DFT results

Calculations on the (11-20) surface of BiRuO3 [R3c] (5.8 Å film) with r2SCAN (remark: doubtful: it includes the strain energy of another functional's geometry) yield a surface energy of 0.99 J m⁻². Calculations on the (11-20) facet of TlBiSeTe [#160] (film thickness 4.4 Å) with optB88-vdW (remark: doubtful: it includes the strain energy of another functional's geometry) yield a surface energy of 0.35 J m⁻². Calculations on the (110) facet of BeZnO2 [#122] (film thickness 6.0 Å) with CHGNet 0.3.0 (machine-learned potential) yield a surface energy of 0.81 J m⁻². With PBEsol, we obtain for the (100) surface of WMo [C2/m] (8.9 Å film) a surface energy of 3.34 J m⁻². In the lab, Zr (α (hcp), P63/mmc) shows a mean surface energy of 1.9 J/m². Calculations on the (11-20) surface of α-Zr [P63/mmc] (8.0 Å film) with PBEsol yield a surface energy of 1.84 J m⁻². Calculations on the (11-20) facet of TiS [#187] (film thickness 8.2 Å) with PET-OMat-S (machine-learned potential) yield a surface energy of 1.42 J m⁻². Calculations on the (010) facet of In3GaSb4 [#8] (film thickness 9.3 Å) with r2SCAN (remark: doubtful: it includes the strain energy of another functional's geometry) yield a surface energy of 0.44 J m⁻². With PBE, we obtain for the (100) facet of TaNbAsP [#44] (film thickness 5.0 Å) (remark: doubtful: it includes the strain energy of another functional's geometry) a surface energy of 2.38 J m⁻². With SevenNet-0 (machine-learned potential), we obtain for the (001) facet of anatase-type SnO2 [#141] (film thickness 5.2 Å) a surface energy of 1.31 J m⁻². With EAM (force field), we obtain for the (11-20) facet of NiCoPd [#156] (film thickness 3.9 Å) a surface energy of 1.95 J m⁻². Calculations on the (100) surface of WTiO4 [I-4m2] (7.8 Å film) with r2SCAN (remark: doubtful: it includes the strain energy of another functional's geometry) yield a surface energy of 1.01 J m⁻². With LDA, we obtain for the (010) facet of β-ZrSi [#63] (film thickness 4.9 Å) (remark: doubtful: it includes the strain energy of another functional's geometry) a surface energy of 2.12 J m⁻². With PET-OMat-S+D3(BJ) (machine-learned potential), we obtain for the (11-20) facet of InGa2Al2P5 [#160] (film thickness 3.9 Å) a surface energy of 0.83 J m⁻². Calculations on the (001) surface of TiSiO4 [P2/c] (4.5 Å film) with PBEsol yield a surface energy of 1.33 J m⁻². Calculations on the (11-20) facet of MgZnO2 [#187] (film thickness 5.3 Å) with PBE yield a surface energy of 1.06 J m⁻². Calculations on the (110) surface of MgHg2 [I4/mmm] (11.1 Å film) with PBE yield a surface energy of 0.27 J m⁻². With r2SCAN, we obtain for the (110) facet of ZrGeTe4 [#36] (film thickness 7.7 Å) (remark: doubtful: it includes the strain energy of another functional's geometry) a surface energy of 0.56 J m⁻². With PBEsol, we obtain for the (0001) facet of Lu [#194] (film thickness 10.9 Å) (remark: doubtful: it includes the strain energy of another functional's geometry) a surface energy of 1.27 J m⁻². Calculations on the (100) facet of CeCu2Ge2 [#139] (film thickness 4.2 Å) with PBE yield a surface energy of 1.27 J m⁻². With PET-MAD-S 1.6 (machine-learned potential), we obtain for the (001) facet of GeSiO4 [#4] (film thickness 14.3 Å) a surface energy of 1.70 J m⁻². Calculations on the (11-20) surface of KInS2 [R-3m] (3.9 Å film) with r2SCAN yield a surface energy of 0.20 J m⁻². Calculations on the (100) surface of ZrNiSi2 [Pmn21] (7.7 Å film) with LDA yield a surface energy of 1.72 J m⁻². With PET-OMAD-S (machine-learned potential), we obtain for the (11-20) facet of Hg4ZnSe5 [#160] (film thickness 4.4 Å) a surface energy of 0.17 J m⁻². Calculations on the (11-20) surface of MgSnBi2 [R3m] (7.3 Å film) with SevenNet-l3i5 (machine-learned potential) yield a surface energy of 0.22 J m⁻². Calculations on the (11-20) facet of HfMoCN [#156] (film thickness 4.5 Å) with r2SCAN (remark: doubtful: it includes the strain energy of another functional's geometry) yield a surface energy of 2.80 J m⁻². Calculations on the (010) facet of Mg2ZnO3 [#71] (film thickness 4.2 Å) with rigid-ion Morse (force field) yield a surface energy of 1.06 J m⁻². Calculations on the (110) facet of MgTa2O6 [#31] (film thickness 8.9 Å) with PET-MAD-S 1.6+D3(BJ) (machine-learned potential) yield a surface energy of 1.72 J m⁻². Calculations on the (001) facet of GeO2 [#141] (film thickness 6.8 Å) with PBE yield a surface energy of 1.75 J m⁻². Calculations on the (110) facet of zinc blende AlP (film thickness 3.9 Å) with PBE yield a surface energy of 0.71 J m⁻². Calculations on the (010) facet of PtAu3 [#12] (film thickness 8.5 Å) with PBEsol yield a surface energy of 1.52 J m⁻². With PBEsol, we obtain for the (010) facet of Li2SbNbO6 [#38] (film thickness 10.0 Å) a surface energy of 0.15 J m⁻². With CHGNet 0.3.0 (machine-learned potential), we obtain for the (010) facet of CoNiGe2 [#31] (film thickness 10.5 Å) a surface energy of 1.30 J m⁻².